Calculations on NbZrGe2O8 in P-42m with r2SCAN yield a formation enthalpy of -2.4 eV/atom.
With SOGGA, we obtain for MgNa2SnS4 in P-42m a formation enthalpy of -0.9 eV/atom.
Calculations on Ru2Ni2Cu2AlGa in P4mm with LDA (remark: doubtful: it includes the strain energy of another functional's geometry) yield a formation enthalpy of -0.1 eV/atom.
With PBEsol, we obtain for Li2CuPS4 in I-42m a formation enthalpy of -0.7 eV/atom.
Calculations on Y2AuMg in Fm-3m with HSE06 (remark: doubtful: it includes the strain energy of another functional's geometry) yield a formation enthalpy of -0.5 eV/atom.
Calculations on ordered Mg0.5Hg0.5Se in R3m with r2SCAN yield a formation enthalpy of -0.8 eV/atom.
Calculations on YRu3AlAs in P-6m2 with RPA@r2SCAN (remark: doubtful: it includes the strain energy of another functional's geometry) yield a formation enthalpy of -0.4 eV/atom.
Calculations on CdGa2SnAs4 in I-42m with PBEsol yield a formation enthalpy of -0.2 eV/atom.
With SG4, we obtain for Ta3Nb2CN4 in P3m1 a formation enthalpy of -1.1 eV/atom.
With rMS-RPBEl, we obtain for ZnCuSi2O6 in R3 (remark: doubtful: it includes the strain energy of another functional's geometry) a formation enthalpy of -1.8 eV/atom.
With HSE06, we obtain for Ba6Zn2HgIn3 in Immm a formation enthalpy of -0.4 eV/atom.
Calculations on V2Ru in P-3m1 with r2SCAN yield a formation enthalpy of -0.3 eV/atom.